Relaxed structures from a DFT study of N on Si's site near the interface of SiO2 on the polar faces of 4H-SiC

They can include metastable forms and reference structures, such as a clean host or a free molecule. Learned potentials proposed many of the starting structures, and made any amorphous part.

A periodic cell (C91H8NO63Si119, charge +1), relaxed in r2SCAN:
282
Lattice="11.0972 0 0 -0.4268 11.089 0 -0.8096 0.6209 25.9901" pbc="T T T"
O 9.677 5.691 0.351
C 4.17 4.677 0.49
C 6.213 7.019 0.46
C 4.968 1.676 0.625
C 3.209 7.634 0.58
C 7.983 1.049 0.733
C 1.938 2.362 0.749
C 7.136 3.963 0.71
C 1.115 5.25 0.749
C 0.157 8.234 0.743
C 8.13 8.913 0.661
C 2.32 10.556 0.732
C 10.831 0.051 0.756
C 10.08 3.007 0.811
C 5.29 9.872 0.751
C 7.47 7.592 1.038
Si 3.682 2.93 1.226
Si 2.864 5.855 1.166
Si 6.637 2.221 1.325
Si 8.83 4.304 1.339
Si 5.881 5.247 1.26
Si -0.115 6.519 1.346
Si 4.888 8.143 1.273
Si 1.91 8.81 1.308
Si 7.006 10.349 1.256
Si 4.036 11.083 1.344
Si 1.469 0.64 1.371
Si 0.681 3.54 1.411
Si 9.93 9.414 1.368
Si 9.661 1.328 1.508
N 7.853 6.83 2.013
C 3.667 2.914 3.147
C 2.813 5.85 3.109
C 1.504 0.669 3.244
C 6.638 2.178 3.206
C 8.802 4.386 3.205
C 5.796 5.148 3.169
C -0.203 6.549 3.196
C 4.946 8.075 3.162
C 1.941 8.8 3.192
C 10.037 9.509 3.24
C 7.068 10.321 3.168
C 4.066 11.052 3.218
C 9.642 1.38 3.33
C 0.672 3.6 3.269
C 7.985 7.322 3.374
Si 6.207 0.447 3.842
Si 3.221 1.191 3.846
Si 5.355 3.416 3.823
Si 2.394 4.132 3.821
Si 4.509 6.354 3.811
Si 1.543 7.066 3.808
Si 6.644 8.584 3.846
Si 3.654 9.311 3.833
Si 0.251 1.889 3.925
Si 8.347 2.641 3.865
Si 10.497 4.835 3.883
Si 7.491 5.591 3.891
Si 9.677 7.809 3.923
Si 0.658 10.028 3.86
Si 8.761 10.744 3.896
C 6.208 0.424 5.733
C 3.219 1.178 5.745
C 8.339 2.639 5.746
C 5.35 3.389 5.724
C 2.384 4.129 5.724
C 4.499 6.35 5.713
C 1.523 7.069 5.709
C 6.632 8.568 5.733
C 3.647 9.303 5.729
C 0.238 1.897 5.79
C 10.481 4.854 5.755
C 7.483 5.575 5.769
C 9.644 7.806 5.785
C 0.658 10.031 5.753
C 8.761 10.751 5.771
Si 1.519 0.67 6.4
Si 9.615 1.396 6.382
Si 6.623 2.146 6.366
Si 3.652 2.897 6.381
Si 0.679 3.63 6.38
Si 8.768 4.358 6.384
Si 5.767 5.111 6.369
Si 2.803 5.848 6.37
Si -0.171 6.575 6.381
Si 7.908 7.321 6.368
Si 4.923 8.07 6.368
Si 1.943 8.797 6.37
Si 10.053 9.535 6.406
Si 7.051 10.283 6.396
Si 4.073 11.029 6.377
C 6.614 2.133 8.248
C 5.755 5.116 8.245
C -0.176 6.582 8.248
C 7.896 7.336 8.238
C 1.511 0.672 8.284
C 9.607 1.396 8.251
C 3.646 2.89 8.277
C 0.677 3.631 8.254
C 8.768 4.357 8.252
C 2.791 5.848 8.268
C 4.918 8.069 8.259
C 1.939 8.798 8.262
C 10.044 9.541 8.282
C 7.045 10.286 8.282
C 4.066 11.024 8.273
Si 7.023 3.862 8.842
Si 9.195 6.117 8.834
Si 7.903 0.924 8.917
Si 4.913 1.656 8.936
Si 1.942 2.404 8.924
Si 10.072 3.109 8.857
Si 4.063 4.613 8.921
Si 1.087 5.349 8.915
Si 6.194 6.836 8.893
Si 3.219 7.57 8.915
Si 0.23 8.305 8.903
Si 8.326 9.052 8.908
Si 5.338 9.789 8.923
Si 2.362 10.525 8.911
Si -0.634 11.272 8.911
C 10.075 3.099 10.715
C 7.008 3.853 10.691
C 9.186 6.124 10.68
C 7.901 0.928 10.826
C 1.932 2.413 10.829
C 4.06 4.613 10.826
C 1.076 5.346 10.822
C 6.189 6.835 10.789
C 3.216 7.572 10.82
C 0.217 8.3 10.79
C 8.318 9.051 10.8
C 5.332 9.789 10.826
C 2.35 10.528 10.799
C -0.645 11.28 10.8
C 4.904 1.655 10.865
Si 8.755 4.359 11.113
Si 1.495 0.679 11.415
Si 5.793 5.098 11.4
Si -0.234 6.566 11.406
Si 7.904 7.305 11.399
Si 1.919 8.804 11.424
Si 10.035 9.548 11.403
Si 9.609 1.43 11.46
Si 6.628 2.169 11.459
Si 3.623 2.904 11.507
Si 0.627 3.625 11.463
Si 2.787 5.848 11.463
Si 4.922 8.065 11.472
Si 7.04 10.286 11.45
Si 4.042 11.003 11.485
C 8.755 4.344 12.836
C 1.491 0.681 13.273
C 5.831 5.086 13.282
C -0.269 6.539 13.307
C 7.916 7.277 13.296
C 1.893 8.802 13.296
C 10.03 9.563 13.272
C 7.033 10.288 13.341
C 9.599 1.457 13.435
C 6.634 2.183 13.392
C 0.581 3.629 13.414
C 2.798 5.863 13.367
C 4.933 8.06 13.417
C 4.03 10.985 13.407
C 3.598 2.923 13.473
Si 7.652 5.443 13.813
Si 8.371 2.884 13.894
Si 10.212 4.798 13.863
Si 4.566 6.303 13.937
Si 1.436 7.078 13.905
Si 9.611 7.821 13.862
Si 0.631 10.049 13.893
Si 8.743 10.784 13.941
Si 6.176 0.437 13.978
Si 3.173 1.149 13.98
Si 0.238 1.878 14
Si 5.361 3.418 13.976
Si 6.675 8.533 13.977
Si 3.567 9.221 14.043
Si 2.259 4.199 14.052
C 8.737 4.412 15.162
H 1.273 7.157 15.35
O 9.551 7.957 15.494
O 0.672 10.212 15.54
O 6.027 0.462 15.593
O 2.953 1.024 15.614
O 5.514 3.63 15.61
O 4.787 6.166 15.569
O 6.999 8.575 15.612
O 8.748 10.53 15.575
O 0.426 1.663 15.663
O 1.989 4.483 15.668
O 3.32 8.948 15.66
Si 8.498 9.019 16.144
Si 1.52 0.545 16.235
H 8.717 4.454 16.248
Si 5.174 4.915 16.538
H 10.365 1.757 17.098
Si 2.385 5.132 17.108
O 2.434 6.748 17.104
Si 3.051 8.251 17.117
Si 6.17 0.787 17.155
O 7.397 1.827 17.318
O 3.864 4.561 17.423
O 6.256 5.292 17.675
O 8.759 8.969 17.716
O 4.833 1.498 17.763
O 4.505 8.203 17.807
O 1.17 11.497 17.844
O 6.034 10.443 17.875
O 9.967 1.538 17.952
O 2.037 9.096 18.064
O 1.469 4.596 18.335
Si 8.562 2.17 18.382
O 8.698 3.787 18.555
Si 5.552 9.093 18.637
O 8.932 6.488 18.717
Si 8.364 7.994 18.938
Si 1.43 10.311 18.948
O 6.753 8.084 19.026
Si 4.515 2.255 19.169
Si 5.853 5.063 19.268
O 2.962 2.67 19.366
O 5.469 3.506 19.446
Si 8.668 5.093 19.513
Si 1.815 3.754 19.688
H 4.794 5.955 19.732
O 0.049 9.979 19.722
O 8.104 1.45 19.763
O 4.845 9.573 20
O 0.467 3.015 20.215
O 7.193 5.267 20.158
O 2.473 10.672 20.154
O 4.931 1.182 20.299
O 8.992 8.584 20.294
O 9.745 4.88 20.7
Si 4.017 10.78 20.654
Si 10.027 9.684 20.849
O 2.268 4.761 20.916
Si 8.605 1.163 21.26
Si -0.585 3.589 21.319
O 9.2 10.996 21.31
O 9.437 2.474 21.742
O 0.708 6.641 21.963
O 7.294 0.915 22.199
O -0.412 9.026 22.186
O 4.428 10.691 22.222
Si 1.496 5.25 22.263
O 0.321 4.144 22.573
Si -0.007 7.686 22.956
Si 5.56 11.519 23.036
O 2.46 5.536 23.541
O 9.747 7.031 23.71
O 5.226 1.579 23.852
O 1.075 7.984 24.122
O 3.893 8.198 24.08
O 4.093 3.724 24.182
O 5.064 6.013 24.2
O 6.761 8.191 24.151
O 6.082 10.585 24.244
O 9.787 2.064 24.322
O 8.751 4.559 24.274
O 2.396 10.15 24.307
O -0.015 11.237 24.325
O 2.611 1.613 24.368
O 8.661 10.405 24.357
Si 3.674 5.203 24.571
Si 5.302 7.563 24.606
Si 4.07 2.236 24.733
Si 2.448 8.591 24.713
Si 9.606 5.846 24.79
Si 7.269 9.653 24.763
Si 1.493 11.339 24.881
Si 9.622 11.639 24.882
Si 8.814 3.114 25.085
O 7.471 2.131 25.328
O 0.034 5.58 25.312
H 1.028 3.015 25.647
H 6.314 4.54 25.606
H -0.649 8.873 25.639
H 4.46 10.514 25.649

A periodic cell (C91H8NO63Si119, charge -1), relaxed in r2SCAN:
282
Lattice="11.0972 0 0 -0.4268 11.089 0 -0.8096 0.6209 25.9901" pbc="T T T"
C 4.037 4.681 0.518
C 3.171 7.648 0.647
C 7.935 1.061 0.739
C 4.901 1.656 0.679
C 0.93 5.313 0.657
C 10.784 0.17 0.807
C 1.839 2.413 0.78
C 9.929 3.186 0.829
C 6.983 3.921 0.822
C 6.317 6.928 0.845
C 0.155 8.391 0.78
C 8.218 8.837 0.831
C 5.275 9.843 0.806
C 2.284 10.59 0.77
Si 10.594 6.633 0.934
N 8.809 6.234 1.148
Si 3.589 2.93 1.248
Si 2.69 5.889 1.173
Si 5.721 5.177 1.342
Si 7.016 10.293 1.294
Si 1.418 0.691 1.4
Si 6.567 2.196 1.372
Si 0.555 3.64 1.384
Si 8.623 4.506 1.446
Si 4.893 8.108 1.369
Si 1.861 8.839 1.355
Si 9.935 9.515 1.418
Si 3.999 11.065 1.383
Si 9.579 1.454 1.515
C 7.8 7.302 1.485
C 2.708 5.872 3.124
C 7.792 7.375 3.112
C 3.58 2.927 3.176
C 5.677 5.139 3.227
C -0.283 6.598 3.157
C 4.831 8.107 3.242
C 1.865 8.834 3.238
C 6.994 10.35 3.206
C 1.429 0.698 3.278
C 9.556 1.428 3.348
C 6.554 2.178 3.257
C 0.575 3.646 3.265
C 8.675 4.381 3.304
C 9.962 9.558 3.281
C 3.993 11.061 3.26
Si 2.294 4.16 3.816
Si 10.402 4.916 3.846
Si 7.394 5.647 3.843
Si 4.394 6.373 3.83
Si 1.4 7.085 3.788
Si 9.544 7.801 3.806
Si 6.551 8.605 3.825
Si 6.13 0.459 3.869
Si 3.144 1.207 3.864
Si 0.169 1.936 3.921
Si 8.256 2.67 3.909
Si 5.268 3.414 3.854
Si 3.557 9.331 3.873
Si 0.579 10.05 3.883
Si 8.69 10.783 3.903
C 2.305 4.152 5.736
C 7.4 5.639 5.744
C 4.41 6.372 5.737
C 1.444 7.098 5.724
C 9.534 7.828 5.733
C 6.556 8.591 5.734
C 6.131 0.443 5.766
C 3.147 1.2 5.77
C 0.163 1.926 5.801
C 8.256 2.658 5.79
C 5.275 3.407 5.758
C 10.405 4.881 5.755
C 3.567 9.33 5.77
C 0.584 10.056 5.78
C 8.686 10.786 5.786
Si -0.261 6.606 6.346
Si 1.442 0.694 6.404
Si 9.542 1.424 6.39
Si 6.548 2.164 6.386
Si 3.573 2.922 6.388
Si 0.597 3.663 6.371
Si 8.694 4.396 6.359
Si 5.691 5.143 6.358
Si 2.713 5.876 6.37
Si 7.832 7.359 6.356
Si 4.848 8.094 6.368
Si 1.865 8.815 6.379
Si 9.969 9.548 6.38
Si 6.98 10.303 6.394
Si 3.998 11.051 6.394
C 8.698 4.386 8.25
C 5.694 5.138 8.249
C -0.248 6.609 8.24
C 7.831 7.359 8.241
C 1.446 0.695 8.299
C 9.545 1.416 8.268
C 6.547 2.151 8.273
C 3.579 2.911 8.293
C 0.609 3.655 8.26
C 2.723 5.869 8.28
C 4.855 8.09 8.271
C 1.873 8.819 8.281
C 9.978 9.556 8.279
C 6.982 10.304 8.293
C 4.001 11.045 8.296
Si 6.962 3.884 8.84
Si 9.132 6.14 8.826
Si 7.843 0.942 8.92
Si 4.849 1.677 8.944
Si 1.875 2.427 8.926
Si 10.007 3.133 8.852
Si 4 4.636 8.916
Si 1.017 5.374 8.906
Si 6.134 6.857 8.889
Si 3.156 7.59 8.915
Si 0.165 8.323 8.899
Si 8.267 9.069 8.904
Si 5.278 9.808 8.925
Si 2.298 10.545 8.918
Si -0.697 11.287 8.909
C 10.023 3.116 10.72
C 6.958 3.87 10.696
C 9.135 6.14 10.681
C 7.851 0.943 10.836
C 1.879 2.43 10.839
C 4.01 4.632 10.83
C 1.024 5.364 10.825
C 6.14 6.851 10.792
C 3.166 7.589 10.829
C 0.167 8.316 10.798
C 8.271 9.066 10.805
C 5.284 9.805 10.835
C 2.3 10.544 10.813
C -0.695 11.294 10.808
C 4.852 1.671 10.878
Si 8.706 4.376 11.111
Si 1.445 0.695 11.418
Si 5.744 5.113 11.395
Si -0.284 6.582 11.403
Si 7.856 7.319 11.393
Si 1.871 8.819 11.427
Si 9.988 9.562 11.406
Si 6.997 10.298 11.447
Si 9.561 1.445 11.461
Si 6.579 2.184 11.457
Si 3.574 2.922 11.504
Si 0.576 3.643 11.463
Si 2.737 5.865 11.46
Si 4.876 8.08 11.469
Si 3.996 11.018 11.486
C 8.716 4.355 12.838
C 1.455 0.694 13.28
C 5.793 5.096 13.28
C -0.306 6.55 13.309
C 7.879 7.287 13.294
C 1.858 8.812 13.309
C 9.996 9.575 13.281
C 7.003 10.292 13.338
C 6.598 2.191 13.395
C 0.543 3.643 13.426
C 2.761 5.876 13.372
C 4.898 8.07 13.417
C 4.001 10.996 13.415
C 9.563 1.468 13.451
C 3.562 2.938 13.47
Si 7.614 5.455 13.81
Si 8.334 2.895 13.896
Si 10.173 4.81 13.865
Si 4.534 6.314 13.934
Si 1.398 7.089 13.91
Si 9.575 7.83 13.857
Si 0.599 10.061 13.9
Si 8.709 10.79 13.949
Si 6.154 0.439 13.971
Si 3.145 1.164 13.971
Si 0.206 1.889 14.013
Si 5.327 3.427 13.971
Si 6.642 8.54 13.975
Si 3.539 9.23 14.046
Si 2.228 4.21 14.051
C 8.695 4.424 15.164
H 1.238 7.158 15.358
O 9.521 7.954 15.491
O 0.662 10.225 15.549
O 6.076 0.422 15.59
O 2.948 1.047 15.605
O 5.497 3.634 15.606
O 4.781 6.178 15.566
O 6.971 8.568 15.611
O 8.714 10.523 15.585
O 0.417 1.67 15.677
O 1.991 4.487 15.673
O 3.326 8.947 15.67
Si 8.469 9.009 16.149
Si 1.527 0.557 16.238
H 8.676 4.46 16.25
Si 5.185 4.928 16.53
H 10.399 1.713 17.136
Si 2.397 5.136 17.109
O 2.429 6.753 17.111
Si 3.088 8.242 17.128
Si 6.246 0.698 17.155
O 7.463 1.735 17.359
O 3.883 4.588 17.426
O 6.286 5.287 17.654
O 8.748 8.935 17.715
O 4.901 1.381 17.754
O 4.552 8.151 17.802
O 1.24 11.506 17.836
O 6.114 10.351 17.86
O 10.021 1.476 17.995
O 2.114 9.111 18.085
O 1.506 4.557 18.328
Si 8.616 2.109 18.429
O 8.729 3.736 18.51
O 8.966 6.45 18.71
Si 5.595 9.032 18.653
Si 8.409 7.959 18.956
Si 1.503 10.335 18.956
Si 4.581 2.173 19.134
O 6.795 8.033 19.078
O 3.013 2.54 19.207
Si 5.905 5.011 19.25
O 5.508 3.452 19.367
Si 8.727 5.035 19.484
Si 1.922 3.645 19.622
O 0.078 10.031 19.643
H 4.859 5.9 19.744
O 8.183 1.43 19.837
O 4.869 9.548 19.985
O 7.25 5.184 20.135
O 0.57 2.941 20.17
O 2.531 10.668 20.187
O 4.993 1.157 20.313
O 9.092 8.561 20.277
O 9.839 4.803 20.62
Si 4.088 10.757 20.699
O 2.549 4.551 20.834
Si -0.959 9.662 20.828
Si 8.708 1.129 21.339
Si -0.451 3.561 21.284
O 9.281 10.933 21.355
O 1.323 6.698 21.633
O 9.601 2.429 21.754
O -0.112 8.975 22.028
Si 1.787 5.209 22.114
O 4.566 10.646 22.241
O 7.395 0.895 22.286
O 0.518 4.205 22.43
Si 0.401 7.578 22.648
O -0.838 6.576 22.947
Si 5.664 11.456 23.146
O 2.643 5.446 23.459
O 5.236 1.48 23.921
O 1.303 7.848 23.973
O 8.842 4.62 24.167
O 4.217 3.696 24.282
O 6.814 8.131 24.347
O 2.334 10.124 24.342
O 6.182 10.523 24.347
O 2.637 1.6 24.375
O 9.73 2.134 24.38
Si 9.868 5.923 24.373
O 5.102 6.02 24.403
O 4.051 8.26 24.411
O -0.038 11.346 24.357
O 8.687 10.424 24.462
Si 3.719 5.168 24.643
Si 4.095 2.195 24.794
Si 2.499 8.577 24.794
Si 10.02 0.627 24.947
Si 5.423 7.518 24.944
Si 7.362 9.572 24.941
Si 1.472 11.352 24.92
Si 8.764 3.254 25.089
O 0.108 5.441 25.232
O 9.4 7.181 25.223
O 7.417 2.222 25.338
H 0.953 3.044 25.676
H 6.222 4.544 25.72
H -0.645 9.152 25.684
H 4.441 10.461 25.705

A periodic cell (C91H8NO63Si119, net moment 1 μB), relaxed in r2SCAN:
282
Lattice="11.0972 0 0 -0.4268 11.089 0 -0.8096 0.6209 25.9901" pbc="T T T"
C 4.055 4.675 0.514
C 3.185 7.643 0.641
C 7.945 1.049 0.733
C 4.907 1.653 0.667
C 0.969 5.304 0.677
C 10.795 0.149 0.795
C 1.851 2.402 0.768
C 9.95 3.163 0.813
C 6.995 3.913 0.797
C 6.32 6.93 0.829
C 0.168 8.363 0.77
C 8.214 8.832 0.822
C 5.282 9.841 0.798
C 2.293 10.584 0.76
Si 10.685 6.613 1.072
Si 3.6 2.924 1.245
Si 2.724 5.882 1.177
Si 5.731 5.172 1.333
N 8.814 6.271 1.256
Si 1.878 8.838 1.346
Si 7.015 10.293 1.292
Si 1.429 0.68 1.393
Si 6.57 2.181 1.361
Si 0.58 3.623 1.386
Si 8.633 4.407 1.446
Si 4.894 8.111 1.363
Si 9.945 9.5 1.408
Si 4.006 11.062 1.376
Si 9.593 1.426 1.51
C 7.763 7.353 1.467
C 2.722 5.866 3.121
C -0.275 6.588 3.139
C 7.802 7.367 3.105
C 6.563 2.173 3.244
C 3.589 2.921 3.169
C 5.687 5.132 3.215
C 4.84 8.101 3.233
C 1.873 8.828 3.227
C 7.003 10.344 3.199
C 1.438 0.692 3.268
C 9.568 1.42 3.339
C 0.587 3.636 3.26
C 8.686 4.382 3.289
C 9.973 9.55 3.269
C 4.002 11.057 3.251
Si 2.307 4.152 3.818
Si 7.392 5.637 3.844
Si 4.406 6.368 3.831
Si 1.426 7.084 3.789
Si 9.553 7.808 3.812
Si 6.55 8.607 3.824
Si 6.136 0.453 3.868
Si 3.152 1.201 3.863
Si 0.18 1.925 3.922
Si 8.263 2.654 3.905
Si 5.275 3.407 3.852
Si 10.418 4.897 3.852
Si 3.566 9.328 3.871
Si 0.591 10.047 3.88
Si 8.698 10.776 3.901
C 5.283 3.403 5.749
C 2.313 4.147 5.73
C 10.413 4.878 5.745
C 7.408 5.634 5.733
C 4.418 6.367 5.73
C 1.448 7.092 5.712
C 9.543 7.821 5.723
C 6.565 8.585 5.724
C 6.139 0.439 5.758
C 3.155 1.195 5.764
C 0.171 1.921 5.795
C 8.265 2.656 5.779
C 3.575 9.325 5.762
C 0.592 10.051 5.772
C 8.694 10.78 5.778
Si -0.253 6.602 6.349
Si 1.451 0.69 6.404
Si 9.551 1.419 6.39
Si 6.555 2.16 6.385
Si 3.581 2.916 6.389
Si 0.607 3.656 6.372
Si 8.701 4.392 6.36
Si 5.697 5.138 6.358
Si 2.721 5.87 6.37
Si 7.839 7.354 6.356
Si 4.855 8.089 6.368
Si 1.872 8.812 6.378
Si 9.978 9.546 6.381
Si 6.988 10.3 6.394
Si 4.005 11.047 6.394
C 8.704 4.383 8.241
C 5.701 5.135 8.242
C -0.242 6.606 8.234
C 7.838 7.356 8.233
C 1.452 0.692 8.293
C 9.55 1.413 8.261
C 6.554 2.149 8.266
C 3.586 2.908 8.287
C 0.615 3.653 8.254
C 2.729 5.867 8.273
C 4.862 8.087 8.264
C 1.879 8.816 8.274
C 9.984 9.553 8.272
C 6.988 10.3 8.286
C 4.008 11.042 8.29
Si 6.968 3.881 8.839
Si 9.137 6.137 8.825
Si 7.848 0.939 8.919
Si 4.855 1.674 8.944
Si 1.881 2.424 8.925
Si 10.012 3.13 8.851
Si 4.006 4.633 8.915
Si 1.024 5.371 8.906
Si 6.14 6.854 8.888
Si 3.162 7.588 8.915
Si 0.171 8.321 8.898
Si 8.272 9.067 8.903
Si 5.283 9.806 8.925
Si 2.304 10.542 8.917
Si -0.691 11.285 8.907
C 10.027 3.115 10.714
C 6.963 3.869 10.691
C 9.14 6.139 10.676
C 7.856 0.941 10.831
C 1.883 2.43 10.833
C 4.015 4.631 10.825
C 1.028 5.364 10.82
C 6.144 6.85 10.787
C 3.171 7.588 10.823
C 0.171 8.315 10.792
C 8.275 9.065 10.8
C 5.288 9.804 10.83
C 2.305 10.543 10.808
C -0.691 11.292 10.802
C 4.857 1.67 10.873
Si 8.71 4.375 11.11
Si 1.449 0.694 11.416
Si 5.749 5.113 11.395
Si -0.28 6.581 11.402
Si 7.861 7.319 11.394
Si 1.875 8.818 11.426
Si 9.992 9.562 11.404
Si 7 10.297 11.448
Si 9.565 1.444 11.46
Si 6.584 2.183 11.457
Si 3.578 2.922 11.504
Si 0.581 3.642 11.462
Si 2.741 5.864 11.459
Si 4.88 8.079 11.469
Si 4 11.017 11.486
C 8.719 4.356 12.835
C 1.458 0.695 13.275
C 5.795 5.097 13.277
C -0.304 6.551 13.306
C 7.882 7.288 13.292
C 1.861 8.813 13.304
C 9.999 9.576 13.276
C 7.004 10.294 13.337
C 9.565 1.469 13.444
C 6.601 2.192 13.391
C 0.545 3.643 13.421
C 2.764 5.876 13.368
C 4.901 8.07 13.414
C 4.003 10.997 13.412
C 3.564 2.938 13.467
Si 7.616 5.456 13.809
Si 8.336 2.896 13.894
Si 10.175 4.811 13.863
Si 4.536 6.314 13.933
Si 1.401 7.089 13.908
Si 9.578 7.831 13.858
Si 0.601 10.062 13.898
Si 8.711 10.792 13.946
Si 6.155 0.442 13.973
Si 3.146 1.165 13.97
Si 0.208 1.89 14.008
Si 5.329 3.428 13.97
Si 6.645 8.542 13.975
Si 3.54 9.23 14.045
Si 2.23 4.212 14.051
C 8.698 4.426 15.161
H 1.243 7.161 15.356
O 9.523 7.958 15.49
O 0.663 10.228 15.546
O 6.067 0.44 15.592
O 2.947 1.049 15.603
O 5.497 3.635 15.604
O 4.779 6.176 15.564
O 6.973 8.574 15.61
O 8.717 10.529 15.581
O 0.415 1.672 15.672
O 1.987 4.491 15.67
O 3.323 8.948 15.666
Si 8.472 9.016 16.148
Si 1.525 0.56 16.235
H 8.677 4.465 16.247
Si 5.179 4.926 16.531
H 10.388 1.726 17.133
Si 2.393 5.138 17.109
O 2.43 6.755 17.111
Si 3.082 8.247 17.126
Si 6.232 0.723 17.158
O 7.45 1.762 17.359
O 3.876 4.582 17.423
O 6.276 5.288 17.658
O 8.75 8.95 17.715
O 4.888 1.411 17.761
O 4.546 8.164 17.799
O 1.233 11.514 17.834
O 6.099 10.376 17.864
O 10.013 1.496 17.995
O 2.105 9.115 18.083
O 1.498 4.566 18.332
Si 8.607 2.13 18.427
O 8.728 3.754 18.532
Si 5.588 9.049 18.648
O 8.958 6.469 18.718
Si 8.403 7.979 18.956
Si 1.494 10.34 18.951
Si 4.566 2.193 19.147
O 6.789 8.053 19.073
O 2.997 2.56 19.246
Si 5.887 5.029 19.254
O 5.49 3.471 19.394
Si 8.709 5.059 19.496
Si 1.9 3.667 19.636
O 0.073 10.04 19.648
H 4.839 5.92 19.738
O 8.169 1.442 19.832
O 4.863 9.555 19.987
O 7.231 5.211 20.142
O 0.543 2.975 20.192
O 2.521 10.674 20.185
O 4.983 1.166 20.318
O 9.077 8.583 20.283
O 9.81 4.843 20.652
Si 4.077 10.764 20.691
Si -0.973 9.686 20.826
O 2.502 4.589 20.854
Si 8.693 1.149 21.331
Si -0.485 3.59 21.298
O 9.275 10.962 21.358
O 1.226 6.707 21.682
O 9.566 2.456 21.764
O -0.144 9.011 22.05
Si 1.738 5.229 22.137
O 4.549 10.65 22.24
O 7.385 0.902 22.287
O 0.468 4.232 22.468
Si 0.343 7.621 22.69
O -0.935 6.694 23.08
Si 5.653 11.459 23.129
O 2.619 5.473 23.473
O 5.237 1.482 23.924
O 1.269 7.882 24.003
O 8.843 4.579 24.155
O 4.2 3.698 24.266
O 6.818 8.122 24.343
O 2.369 10.132 24.344
O 6.174 10.522 24.335
O 2.626 1.606 24.37
O 9.746 2.103 24.37
Si 9.82 5.892 24.432
O 5.107 6.012 24.401
O 4.045 8.249 24.389
O -0.029 11.305 24.352
O 8.692 10.395 24.462
Si 3.712 5.171 24.63
Si 4.088 2.197 24.778
Si 2.502 8.582 24.788
Si 10.034 0.596 24.933
Si 5.415 7.516 24.919
Si 7.347 9.574 24.924
Si 1.483 11.347 24.908
Si 8.773 3.212 25.071
O 0.107 5.486 25.245
O 7.426 2.199 25.332
O 9.21 6.994 25.433
H 0.965 3.036 25.664
H 6.224 4.526 25.694
H -0.647 9.08 25.67
H 4.448 10.462 25.696
